Simulation summary

HSE06 ΔSCF on r2SCAN+rVV10 geometries run on SiO2(101) (α-cristobalite, single SiOH: 4.9 nm⁻²), O atom (in C2F3O2; bonded to C, and to Si of the surface) of the adsorbed product of the step OH* + CF3COOH → O2CCF3* + H2O, areal coverage of 0.61 per square nanometer (remark: its lab check passed, but had no case like this; the product may have lower forms) finished: O 1s XPS binding energy referred to the vacuum level of the surface before adsorption and calibrated to a single measured peak = 539.57 eV, O 1s chemical shift referenced to the substrate's own O 1s line = 1.61 eV
scalar-relativistic LDA run on pair of neutral Al and Br atoms in vacuum, lowest electronic state found, relative to the separated-atom limit (remark: not checked against measurements) finished: interatomic potential at 0.5 Å = 931.9 eV, interatomic potential at 0.6 Å = 536.2 eV, interatomic potential at 0.7 Å = 311.3 eV, interatomic potential at 0.8 Å = 190.2 eV, interatomic potential at 0.9 Å = 122.5 eV, interatomic potential at 1 Å = 81.67 eV
r2SCAN+rVV10 run on TiN (100), bare, bis(tert-butylimido)bis(dimethylamido)molybdenum adsorbed on a full inhibitor layer of ethanol (bound by EtOH → C2H5O* + ½ H2; 6.7 per nm²), cell footprint 1.78 nm² finished: shortest H···H distance between the molecule and an inhibitor = 2.30 angstrom, precursor Mo height above the top non-hydrogen atom of the undisturbed layer = 4.6 angstrom, Bader charge of the adsorbate = 0.01 e
PBEsol run on polar orthorhombic (Pca21) ZrO2 with Y on 18.8% of the cation sites and compensating vacancies on 4.69% of the O sites, unstressed, disorder represented by a single Zr26Y6O61 quasirandom cell (remark: not checked against measurements; the polar phase is strongly distorted; a more distorted form of the stress-free polar phase is lower) finished: B_H = 190 GPa, Hill-averaged shear modulus = 78 GPa